DFT-PBEsol run on O interstitial in a stack of monoclinic HfO₂(010) between two TiN(001) electrodes, 2.1 Å from the electrode's outer plane at interface 2, 9.4×10¹³ per cm² (remark: one site in one model; the defect moves or rebonds away from this site; includes another atom's leaving its site; not checked against measurements) finished: defect formation energy for electrons exchanged with the electrode Fermi level, with respect to O₂ molecules = -5.69 eV
DFT-r2SCAN run on O vacancy in an Pt(111)/monoclinic HfO₂(010)/Pt(111) stack, 7.1 Å from the electrode's outer plane at interface 1, in the monoclinic HfO2, at a site bonded to 3 Hf, 9.4×10¹³ per cm² (remark: one site in one model; includes a wider rearrangement of the stack; a lone defect's would differ; not checked against measurements) finished: defect formation energy for electrons exchanged with the electrode Fermi level, with respect to O₂ molecules = 5.21 eV, scavenging energy for moving this site's O to an interstitial site inside the electrode (negative = favourable) = 6.30 eV, energy to move O from this site to the nearer interface (negative if favorable) = 2.68 eV